r2SCAN-D4//ωB97X-D3(BJ) gives electron-impact dissociative attachment of COBr gas forming CBr and O⁻ (remark: not checked against measurements) a 0 K thermochemical threshold energy of 6.18 eV.

r2SCAN gives Mo-Si divacancy in cubic trimolybdenum silicide (Pm-3n) (remark: this method missed its lab check on diffusion in compounds) a migration energy of 1.93 eV, a sum of defect formation energy and migration barrier, stoichiometric crystal at 300 °C of 7.12 eV and a migration barrier Em (reference: lowest metastable intermediate on the minimum-energy path) of 1.82 eV.

HISS predicts that F on O's site in amorphous In-Ga-Zn oxide (In:Ga:Zn = 2:1:2) (mean over sites) (remark: a learned potential made the glass; not checked against measurements; some sites trap no further electrons; some of its traps are shallow in r2SCAN, and may ionise in a larger cell) has an E_CBM - E(1-/1+) of -0.67 eV.

PBE0-D3(BJ) predicts that gaseous Nb(NtBu)(OH)3 has a dipole moment μ of 3.31 D, a HOMO eigenvalue of -7.43 eV, a calculated H-L gap of 6.88 eV, a zero-point correction of 436.5 kJ mol⁻¹, a S°_298 of 460 J/(mol K) and a harmonic vibrational frequency of the most intense IR band of 3949 cm⁻¹.

r2SCAN-D4//ωB97X-D3(BJ) gives gaseous TaF4(OiPr) (name: tetrafluoro(isopropoxo)tantalum) (remark: not checked against measurements) an ionisation energy (vertical) of 11.30 eV, an IE_ad of 9.89 eV, an EA (adiabatic) of 0.69 eV and a vertical detachment energy (VDE) of the anion of 1.91 eV.

PBEsol at r2SCAN's lattice gives substitutional As paired with a C interstitial (As_C–C_i) in cubic carbon (Fd-3m) (charge 0, Cs symmetry, local vibrational mode: the 2nd highest of 4 found about its light atoms, mostly of atoms other than the defect's C) (remark: the defect's name may not fit its relaxed structure; the defect has a further local mode, which wasn't calculated) an ω_harm of 1614 cm⁻¹.

RPBE//r2SCAN+rVV10 gives the reaction O-H* + Mo(MeCp)(CO)2(NO) → O-Mo(CO)2(NO)* + MeCpH (Mo(MeCp)(CO)2(NO) = dicarbonyl(methylcyclopentadienyl)(nitrosyl)molybdenum) on O-terminated TiN(111) with 1 ML O on the sites of the next N layer and H on 1/3 of the O atoms (in-plane cell area 0.93 nm²) (remark: r2SCAN+rVV10 missed its lab check on barriers; the path was followed in a higher electronic state) an activation energy Ea referenced to the adsorbed state of 2.18 eV and an ETS − E(separated reactants) of 2.29 eV.

PBE0-D3(BJ)/SMD//B3LYP-D4 with no outer waters and a literature proton hydration energy predicts that the aqueous equilibrium [Cd(C3H4N2)(H2O)5]²⁺ ⇌ [Cd(C3H3N2)(H2O)5]⁺ + H⁺ (ligand, in any protonation state: pyrazole) (remark: the same calculation in ωB97M-V/SMD missed its lab check; the method's mean absolute error on like measurements is 4.1 log units) has a −log Ka at 25 °C of 10.3.

RPBE on r2SCAN+rVV10 geometries gives a shorted capacitor of wurtzite AlN (0001) between CoSi2(110) electrodes (8 cation planes thick, fluorite-type CoSi2 strained to fit the film, abrupt single-domain model) (remark: the same calculation in HSE06 missed its lab check) an electron injection barrier at the electrode from which the polarization points away of 1.42 eV, an electron Schottky barrier height with polarization pointing toward the interface of 2.49 eV, a Schottky barrier for holes ΦBp (P away from the contact) of 2.94 eV and a φBp at the interface where P points from the film into the electrode of 1.88 eV.

RPBE//rev-vdW-DF2 gives the reaction CH3N* → CH2N* + H* on Ru(10-15) (remark: not checked against measurements) a reaction energy with each species adsorbed separately of 0.13 eV.

HSE06 ΔSCF gives an O atom (bonded to 3 Si at 1.77 to 1.91 Å; 1.8 Å from the defect's centre; 3.1 Å into the amorphous SiO2 from the interface) at a Si dangling bond (backed by three O) (charge +1; 3.2 Å into the amorphous SiO2 from the interface) in a stack of model 2 of the SiO2/Si(110) interface (remark: atoms' shifts narrowly missed their lab check; one small model of the interface) an O 1s binding energy shift with respect to the same atom without the defect of 2.44 eV.

r2SCAN gives an O atom (bonded to 2 In and 2 Zn; 2.60 Å from the defect) at interstitial H (charge -1; as H on metal; nearest metals In at 2.0 Å, In at 2.1 Å, Zn at 2.4 Å, Zn at 2.6 Å and Zn at 2.7 Å) in amorphous In-Zn mixed oxide with a molar In-to-Zn ratio of 1:3 (remark: such values missed their lab check; a learned potential made the glass; usually not the lowest form at this charge) a NQCC C_Q for ¹⁷O of 1.60 MHz and a ηQ of 0.86.

PBE0-D3(BJ)//ωB97X-D3(BJ) gives the reactant complex of the gas-phase silylation Al(CH3)2Cl + SiH2Cl2 → Al(SiHCl2)(CH3)Cl + CH4 (singlet) (remark: not checked against measurements) a H_rel (298 K, separated reactants as zero) of -33.4 kJ mol⁻¹.

HSE06 predicts that interstitial Ca in 4H-SiC (P63mc) (in the lowest form on its migration path) (remark: a rival form or path lies close; not checked against measurements) has a relaxation volume ΔV_rel of the +2 charge state, Fermi energy at the valence band edge of 19.1 Å3 and a ΔV_rel (q = +2, EF = EC) of 19.8 Å3.

LDA predicts that anatase TiO2 ((112) film at -3% biaxial strain, space group C2/c) (remark: not checked against measurements) has a ΔE_strain relative to the unstrained structure of 42.9 meV per formula unit and an average biaxial stress (+ tensile, − compressive) of -7.0 GPa.

transition-state theory on r2SCAN+rVV10 (no better than guessing on published processes) gives the initial uptake of tricarbonyl(trimethylenemethane)ruthenium after the inhibitor acetylacetone (enol) (100 Pa; a full layer wherever it stays) on wurtzite CoO(0001) with 5.7 bridging OH per nm² (a model of cobalt's native oxide) versus amorphous SiO2 with 4.1 OH per nm² (precursor gas at 10 Pa) (remark: this method missed its lab check on sticking probabilities; first steps on ideal surfaces, not a film's selectivity; one patch of a glass that a learned potential made; the reference surface relaxed to a lower form; the slab has a lower form; this approach missed its lab check on selectivity; uptake on oxidised Co is rough) a decimal log of the ratio of uptake rates on oxidized Co and on SiO2 at 150 °C of -18.8.

LC-ωPBE-D3(BJ)/SMD//B3LYP-D4 gives the aqueous oxidation of the Si-H bond of Si(GeH3)(OH)2-H (a cluster model of SiGe) by H2O2 (3 further explicit waters, etchant at 1 mol/L, multistep oxidation) (remark: this method missed its lab check; in ωB97M-V/SMD it lies below a neighboring minimum, so is no barrier from that side) a Gibbs energy of activation for TS1 measured from the separated reactants (Si-O formation and H transfer, 25 °C) of 71.8 kJ mol⁻¹.

r2SCAN gives the recoil ejection of SiHF from the surface of Si0.5Ge0.5(100)-(2×1), with one H on each dimer atom, then modified (added HF: 0.8 per nm²) (kick along the outward normal to the group SiHF as a whole, which has 2 Si-Si bonds to the surface and whose Si lies 1.47 Å below the highest atom, 1.22 nm² cell at 0 K) (remark: Bader's method divides the host's own bonds unreliably) a q_Bader of the kicked Si (before the kick) of 1.46 e and a mean Bader charge on the bonded Si neighbors before the kick of 0.11 e.

LDA gives polar Pca2₁ ZrO2 containing Bi on 18.8% of cation sites together with compensating O-site vacancies on 4.69% of O sites (zero stress, single Zr26Bi6O61 SQS, homogeneous polarization switching via Pbcm, O ions crossing the cation planes) (remark: the same calculation in r2SCAN+rVV10 missed its lab check; a more distorted form of the stress-free polar phase is lower; real films switch at far lower fields) a forward-switching intrinsic Ec, from the steepest gradient of the energy–polarization path of 17.1 MV/cm and an intrinsic coercive field from the maximum slope of the switching path, backward of 11.5 MV/cm.

LDA on r2SCAN+rVV10 geometries gives a metal-ferroelectric-metal stack of (001)-oriented P4mm PbTiO3 and Pt(001) electrodes at zero bias (17 cation planes thick, ending in PbO, fcc Pt strained to fit the film, abrupt single-domain model) (remark: the same calculation in r2SCAN+rVV10 missed its lab check; includes any change in the interface's bonding) an n-type Schottky barrier for P away from the electrode relative to P toward it of 0.39 eV.

transition-state theory on ωB97M-V//r2SCAN+rVV10 predicts that the reaction N-H* + RuCpEt(CO)2 → N-RuEt(CO)2* + CpH (RuCpEt(CO)2 = dicarbonyl(cyclopentadienyl)(ethyl)ruthenium) on NH2/NH-terminated amorphous Si3N4 (4.3 NH2/nm², 4.3 NH/nm²) (1.16 nm² periodic slab, gas held at 10 Pa) (remark: r2SCAN+rVV10 missed its lab check on sticking probabilities; a higher saddle may lie on the way; its edge-sharing tetrahedra may be unusually reactive; one patch of a glass that a learned potential made; the slab has a lower form) has a log10 of the site-normalised net rate (s⁻¹) at 150 °C, parallel reactions not considered of -16.3, a log10 of the site-normalised net rate (s⁻¹) at 250 °C, parallel reactions not considered of -13.5, a log10 of the site-normalised net rate (s⁻¹) at 350 °C, parallel reactions not considered of -11.6 and a log10 of the site-normalised net rate (s⁻¹) at 450 °C, parallel reactions not considered of -10.2.

optB88-vdW//rev-vdW-DF2 gives the Langmuir–Hinshelwood step Al(CH3)(a) + H(a) → Al(a) + CH4(a) on the Al-terminated (110) face of Al3Ta (remark: the same calculation in rev-vdW-DF2 missed its lab check; a lower minimum lies just before the saddle) an E_act vs. separately adsorbed reactants of 1.43 eV.

ωB97M(2) with measured sublimation enthalpies and rev-vdW-DF2's formation energy of the solid gives the formation of solid MoSi2 from MoI4(g) and 3 SiH3N(CH3)2(g) with release of SiI4(g), 3 CH3NCH2(g) and 6 H2(g) (remark: the same calculation in ωB97M-V missed its lab check) a ΔH_rxn(298 K) of 0.23 eV.

PBE0-D3(BJ)/SMD//B3LYP-D4 predicts that the aqueous cleavage of the Ge-H bond of GeH2(SiH3)-H (a cluster model of SiGe) by HF2⁻ (3 further explicit waters, etchant at 1 mol/L, direct path with no adduct) (remark: this method missed its lab check; the change with temperature is unreliable; ωB97M-V's barriers for Ge and SiGe are far above those from measured etch rates) has a per-bond log10 TST rate (rate in s⁻¹) for 1 M etchant at T = 80 °C of -7.3.

rev-vdW-DF2//r2SCAN+rVV10 predicts that the reaction ethanedithiol → C2H5S2* + H* (by S-H scission; ethanedithiol = 1,2-ethanedithiol) on a-Al2O3 with a surface OH coverage of 7.2 per nm² (in-plane cell area 1.11 nm²) (remark: r2SCAN+rVV10 missed its lab check on barriers; one patch of a glass that a learned potential made; the slab has a lower form) has an activation energy Ea referenced to the adsorbed state of 0.67 eV and an ETS − E(separated reactants) of -0.32 eV.

scalar-relativistic LDA predicts that the isolated neutral Ti–Pt diatomic system (lowest-energy state found, classical scattering from the repulsive branch, as a function of c.m. collision energy) (remark: not checked against measurements) has a diffusion cross-section Q⁽¹⁾ at E = 100 eV of 4.05 Å², a diffusion cross-section Q⁽¹⁾ at E = 300 eV of 2.67 Å², a diffusion cross-section Q⁽¹⁾ at E = 1000 eV of 1.54 Å² and a diffusion cross-section Q⁽¹⁾ at E = 3000 eV of 0.831 Å².

optB88-vdW//rev-vdW-DF2 gives CH2C(O)CHC(C)O adsorbed on the Mo(111) surface (remark: the same calculation in rev-vdW-DF2 missed its lab check) a reaction energy to form it from the gases CH4, H2O and H2 of 3.06 eV.

RPBE//r2SCAN+rVV10 gives the reaction HfBr2* + F* + HBr(g) → HfBr3* + HF(g) at a top Hf atom (originally bonded to 6 F) on amorphous HfF4 (1.39 nm² cell) (remark: not checked against measurements; a state may be metastable; one site of one small amorphous model) an energy change on ligand uptake of 0.63 eV.

r2SCAN gives a regular Si-O bond near the interface of orthorhombic Hf0.5Zr0.5O2(100) on amorphous SiO2 (0.6 Å into the amorphous SiO2 from interface 1, total charge 0, reaction: among the atoms of Si-O + HF, a step that breaks Hf-O, Hf-O, Si-O, Si-F and O-H and forms Hf-O, Hf-O, Si-F, Si-O and O-H) (remark: one path at one site in one model; may include a change elsewhere in the stack; not checked against measurements) a reaction energy (negative = exothermic) of 1.94 eV.

CCSD(T)//ωB97X-D3(BJ) gives the gas-phase dissociative ionization e⁻ + AlMeI → AlMe⁺ + I + 2 e⁻ (remark: not checked against measurements) a 0 K thermochemical threshold energy of 9.91 eV.

ωB97M-V//ωB97X-D3(BJ) gives the gas-phase dissociation TiF4(PMe3)⁻ → TiF3(PMe3)⁻ + F (remark: not checked against measurements) a dissociation energy at 0 K of 6.24 eV.

r2SCAN predicts that a Zn atom (neighbours O at 1.92, 2.04, 2.05 and 2.07 Å; nearest metal Zn at 2.84 Å; 3.98 Å from the defect) at an O vacancy (charge +1; the missing O was bonded to 1 Ga and 2 Zn; nearest metals Zn at 1.7 Å, Zn at 1.8 Å, Ga at 2.5 Å, Zn at 2.7 Å and Zn at 2.8 Å) in amorphous Ga-Zn mixed oxide with a molar Ga-to-Zn ratio of 1:5 (remark: not checked against measurements; a learned potential made the glass; the isotropic part lacks core polarization; this form is never the stable one in HSE06) has a zinc-67 isotropic hyperfine constant of 9.9 MHz, a principal value of A(⁶⁷Zn) with the smallest magnitude of 9.5 MHz, a principal ⁶⁷Zn hyperfine coupling constant of intermediate magnitude of 9.8 MHz and a principal ⁶⁷Zn hyperfine coupling constant of largest magnitude of 10.3 MHz.